First-principles data

Q: What does DD-r2SCAN give for the complex formed by a nitrogen-on-oxygen substitution and a nitrogen-on-oxygen substitution in m-hafnium(IV) oxide (at O sites with 3 Hf neighbors (average 2.08 Å) and 3 Hf neighbors (average 2.08 Å), spin moment 1 μB in the +3 charge state and 2 μB in the +2 charge state, with the +2 charge state in a metastable structure) (remark: it has rearranged away from the named sites; such barriers missed their lab check, and real ones can be far lower)?
A: The classical electron-capture energy barrier from the crossing of the configuration-coordinate curves, initial charge +3 is 1.94 eV and the Marcus-theory energy barrier to electron capture, initial charge +3 is 0.93 eV.